G₀W₀@r²SCAN run on tetragonal tristrontium aluminate in I4/mmm finished: calculated direct–fundamental quasiparticle gap difference (G₀W₀, electron–hole interaction neglected) = 0.20 eV